Computed values

Task: estimate the DFT-LDA result for LiNiSn2 (P-3m1, No. 164).
Answer: D(E) averaged from about 0.2 eV below to about 0.2 eV above E_F 0.460 states/eV per atom and ⟨v_F⟩ 7.046 10⁵ m/s

Task: estimate the DFT (r2SCAN) result for YFeO3 (Pm-3m, No. 221) (at the lattice parameters of YAlO3).
Answer: D(E) averaged from about 0.2 eV below to about 0.2 eV above E_F 0.392 states/eV per atom, spin polarization around the Fermi energy -62.03 % and maximum site-projected spin moment 2.444 Bohr magnetons

Task: estimate the GFN1-xTB (tight binding) result for GeSi4C4Sn (P3m1).
Answer: D(E) averaged from about 0.2 eV below to about 0.2 eV above E_F 0.103 states/eV per atom, VRH shear modulus G 81.67 GPa, E_VRH 208.2 GPa, C11 275.5 GPa, C12 84.52 GPa and C13 84.03 GPa

Task: estimate the DFT (PBE) result for Sr2RuSnO6 (P4/mmm, No. 123) (under 8 GPa) (remark: not the ground state; doubtful).
Answer: D(E) averaged from about 0.2 eV below to about 0.2 eV above E_F 0.316 states/eV per atom, spin polarization around the Fermi energy -4.32 % and maximum site-projected spin moment 1.180 Bohr magnetons

Q: What does DFT (PBEsol) give for BaZrPI (R3m) (-1.6% biaxial strain in the (10-10) plane) (remark: doubtful)?
A: The D(E) averaged from about 0.2 eV below to about 0.2 eV above E_F is 0.352 states/eV per atom.

Task: estimate the PBE+rVV10L result for NiGe (Pm-3m, No. 221).
Answer: D(E) averaged from about 0.2 eV below to about 0.2 eV above E_F 0.527 states/eV per atom and ⟨v_F⟩ 6.350 10⁵ m/s

Task: estimate the RPBE result for ordered Ta0.5Nb0.5C (P-6m2, No. 187) (biaxially strained by -0.75% in the (0001) plane).
Answer: D(E) averaged from about 0.2 eV below to about 0.2 eV above E_F 0.825 states/eV per atom

Task: estimate the DFT (r2SCAN) result for GaVS4 (Cmmm, No. 65) (remark: doubtful).
Answer: D(E) averaged from about 0.2 eV below to about 0.2 eV above E_F 0.329 states/eV per atom

Task: estimate the DFT (PBEsol) result for TaSiCSn (Pmm2, No. 25) (under 7.5 GPa).
Answer: D(E) averaged from about 0.2 eV below to about 0.2 eV above E_F 0.506 states/eV per atom and ⟨v_F⟩ 4.189 10⁵ m/s

Q: What does DFT (PBEsol) give for ZrMoN2 (P-6m2, No. 187) (biaxially strained by +0.5% in the (0001) plane)?
A: The D(E) averaged from about 0.2 eV below to about 0.2 eV above E_F is 0.260 states/eV per atom, the ⟨v_F⟩ is 2.491 10⁵ m/s, the strain energy per atom is 0.832 meV per atom and the mean in-plane stress σ_∥ (positive = tensile) is 2.952 GPa.

Task: estimate the DFT (r2SCAN) result for Co3Fe (P-6m2, No. 187).
Answer: D(E) averaged from about 0.2 eV below to about 0.2 eV above E_F 0.931 states/eV per atom, ⟨v_F⟩ 2.763 10⁵ m/s, spin polarization around the Fermi energy -73.64 % and maximum site-projected spin moment 2.765 Bohr magnetons

Task: estimate the DFT (PBE) result for Ge3C (P3m1, No. 156) (biaxially strained by +1.6% in the (0001) plane).
Answer: D(E) averaged from about 0.2 eV below to about 0.2 eV above E_F 0.172 states/eV per atom, strain energy per atom 4.858 meV per atom and mean in-plane stress σ_∥ (positive = tensile) 2.799 GPa

Q: What does SCAN give for Ta2NbW2C5 (R-3m, No. 166) (biaxially strained by +3% in the (0001) plane)?
A: The D(E) averaged from about 0.2 eV below to about 0.2 eV above E_F is 0.380 states/eV per atom.

Q: What does DFT (PBE) give for Ta2Nb3N5 (R-3m)?
A: The D(E) averaged from about 0.2 eV below to about 0.2 eV above E_F is 0.459 states/eV per atom.

Task: estimate the DFT (PBE) result for Sr2FeVO6 (P4/mmm) (at 16 GPa).
Answer: D(E) averaged from about 0.2 eV below to about 0.2 eV above E_F 0.244 states/eV per atom, spin polarization around the Fermi energy -40.85 % and maximum site-projected spin moment 2.316 Bohr magnetons

Task: estimate the PBEsol+D3(BJ) result for LuGaSn (Imma, No. 74) (under 4.5 GPa).
Answer: D(E) averaged from about 0.2 eV below to about 0.2 eV above E_F 0.441 states/eV per atom